According to AM05, MnNi3Ga2 [P-3m1] (+1.5% biaxial strain in the (0001) plane) has a magnetic moment of 0.7 μB/atom. At the GGA-PBEsol level, tetragonal Fe2PdPt [#123] shows a magnetic moment of 1.6 μB/atom. At the HSE level, rhombohedral NaO6Pb2Ru [#146] (remark: doubtful: it relaxed to a cell whose proportions differ from the given one's by over 8%) shows a magnetic moment of 0.3 μB/atom. At the r²SCAN level, monoclinic Cl2HgMn [#12] shows a magnetic moment of 0.0 μB/atom. At the rVV10 level, MoGaO3 [P21/m] (remark: not the ground state) shows a magnetic moment of 0.6 μB/atom. At the HSE12s level, MgYCo4 [F-43m] shows a magnetic moment of 1.2 μB/atom. At the DFT-LDA level, rhombohedral lanthanum orthoferrite (under uniaxial strain of -3% in the [0001] direction) shows a magnetic moment of 0.8 μB/atom. In experiments on unstrained LaFeO3 (orthorhombic perovskite, Pnma), the saturation moment per atom is 0.0088 μB (single crystal, in a saturating field, weak ferromagnetic moment of canted antiferromagnet). According to r2SCAN+SOC, orthorhombic MgNiPt2 [#65] (under +4.5% shear between [010] and [100]) has a magnetic moment of 0.3 μB/atom.